DFT results

PBE gives NaLuO2 in I41/amd (remark: doubtful) a c of 10.05 angstrom.
PBE predicts that a sheet of Cd2TeSe has an average distance from each atom to its closest neighbor of 2.831 angstrom, a separation of the outermost nuclei along the surface normal of 3.490 angstrom, a unit-cell parameter a of 4.044 angstrom and an average distance from the Cd site to the atoms in its nearest-neighbour shell of 2.908 angstrom.